PbTe2 in I4/mcm / r2SCAN+rVV10 / volumetric mass density: 7.75 g/cm^3 / energy above the convex hull of competing phases: 50 meV per atom / E_coh: 2.98 eV/atom / D(EF): 0.05 per eV per atom
tetragonal Ga5Ni in I4/mcm / r²SCAN / volumetric mass density: 7.16 g/cm^3 / E_coh: 3.29 eV/atom / D(EF): 0.21 per eV per atom
Ba2ZrSi2O8 in Immm / r²SCAN / volumetric mass density: 4.61 g/cm^3 / energy above the convex hull of competing phases: 76 meV per atom / E_coh: 6.50 eV/atom
monoclinic PbPdRb in P2_1/m / PBEsol / volumetric mass density: 6.86 g/cm^3 / D(EF): 0.29 per eV per atom
tetragonal ZnTl2I4 in I-42m / r2SCAN+rVV10 / volumetric mass density: 6.30 g/cm^3 / energy above the convex hull of competing phases: 9 meV per atom / E_coh: 2.44 eV/atom
cubic TlRhNbLi in F-43m / r²SCAN / volumetric mass density: 10.53 g/cm^3 / energy above the convex hull of competing phases: 135 meV per atom / E_coh: 4.10 eV/atom
beta-antimony trioxide / r²SCAN / volumetric mass density: 5.66 g/cm^3 / energy above the convex hull of competing phases: -55 meV per atom / E_coh: 4.13 eV/atom; vs lab value: density = 5.67 g/cm³ (valentinite, listed as specific gravity); Sb2O3 (phase not stated): cohesive energy = 4.14 eV per atom (heats of formation)
YSi2 in P6/mmm, no spin / r²SCAN / volumetric mass density: 4.20 g/cm^3 / E_coh: 5.03 eV/atom / D(EF): 0.606 per eV per atom; vs lab value: YSi2 (hexagonal, P6/mmm): density = 4.265 g/cm³ (X-ray)
orthorhombic PbHgTb in Cmmm / r²SCAN / volumetric mass density: 11.91 g/cm^3 / D(EF): 0.494 per eV per atom
tetragonal hafnium silicon telluride (HfSiTe) in P4/nmm / PBEsol / volumetric mass density: 8.78 g/cm^3 / D(EF): 0.20 per eV per atom; vs lab value: density = 8.47 g/cm³ (calculated from lattice parameters)
CsH2PO4 in Fdd2 / r2SCAN+rVV10 / volumetric mass density: 3.32 g/cm^3 / energy above the convex hull of competing phases: -12 meV per atom / E_coh: 4.55 eV/atom; vs lab value: CsH2PO4 (monoclinic, P21/m): density = 3.2 g/cm³
Li2BiO2(OH) in Pm / r2SCAN+D4 / volumetric mass density: 5.55 g/cm^3 / energy above the convex hull of competing phases: 16 meV per atom
alpha-antimony telluride / r2SCAN+D4 / volumetric mass density: 6.28 g/cm^3 / energy above the convex hull of competing phases: -36 meV per atom; vs lab value: density = 6.47 g/cm³ (trigonal)
rhombohedral GeSe in R3m / rev-vdW-DF2 / volumetric mass density: 5.44 g/cm^3 / energy above the convex hull of competing phases: -98 meV per atom; vs lab value: GeSe (orthorhombic, Pnma): density = 5.52 g/cm³
rhombohedral GaPt3Ca2 in R-3m / r²SCAN / volumetric mass density: 11.01 g/cm^3 / energy above the convex hull of competing phases: -21 meV per atom / E_coh: 5.05 eV/atom / D(EF): 0.377 per eV per atom
NiSi3P4 in I-42m / r²SCAN / volumetric mass density: 3.20 g/cm^3 / energy above the convex hull of competing phases: -14 meV per atom / E_coh: 4.32 eV/atom
tetragonal VTiH3 in P4/nmm / r²SCAN / volumetric mass density: 4.59 g/cm^3 / E_coh: 3.68 eV/atom / D(EF): 0.284 per eV per atom
tetragonal TaMg7O5N3 in P4mm / r2SCAN+rVV10 / volumetric mass density: 5.09 g/cm^3 / energy above the convex hull of competing phases: 32 meV per atom / E_coh: 5.48 eV/atom
cubic AlGaNi2 in Fm-3m / r²SCAN / volumetric mass density: 7.53 g/cm^3 / energy above the convex hull of competing phases: 18 meV per atom / E_coh: 4.46 eV/atom / D(EF): 0.41 per eV per atom
cubic AlTlCs2Cl6 in Fm-3m / r2SCAN+rVV10 / volumetric mass density: 3.89 g/cm^3 / E_coh: 3.53 eV/atom
monoclinic potassium ditungstate (K2W2O7) in P2_1/c / r²SCAN / volumetric mass density: 5.78 g/cm^3 / energy above the convex hull of competing phases: -20 meV per atom / E_coh: 5.81 eV/atom
orthorhombic PtHfGe in Pnma / r²SCAN / volumetric mass density: 14.71 g/cm^3 / energy above the convex hull of competing phases: 108 meV per atom / E_coh: 6.27 eV/atom / D(EF): 0.05 per eV per atom
cubic Pb4Rh4Ba3 in I-43m / r²SCAN / volumetric mass density: 9.26 g/cm^3 / E_coh: 4.04 eV/atom / D(EF): 0.677 per eV per atom
triclinic Zr3Ac2O9 in P-1 / r²SCAN / volumetric mass density: 7.27 g/cm^3 / energy above the convex hull of competing phases: 51 meV per atom / E_coh: 7.26 eV/atom